Crystal; Symmetry; Method; Result
Li2Ca4Si2O9; I-42m; DD-r2SCANH; calculated band gap Eg 7.2 eV
tetragonal Ca-Al compound CaAl₄; I4/mmm; r2SCAN; "bandwidth of hyperbolic dispersion 0.16 eV; chroma C* 7; L* 82; a* (redness/greenness) 2; b* color value (+ yellow, − blue) -7; smallest eigenvalue of the plasma frequency tensor 2.94 eV"